According to learned potential, on a structure that it relaxed and DFT didn't, the (11-21) face of LaPdIn in P-62m has a nitrogen adsorption energy predicted by a machine-learning interatomic potential on a structure optimised by the potential rather than by DFT of -0.72 eV.